Formula; Space group; System; Theory; Result
HfTiSSe3; C2/m; sheet, 2 layers; r2SCAN+D3(BJ)-ATM; electron affinity (EA) 5.48 eV
Sb4SeTe5; Cm, no. 8; iodine replacing tellurium (site 3 of 5), 1 in every 15 substituted; PET-OMAD-S+D3(BJ) (machine-learned potential); substitution energy -0.45 eV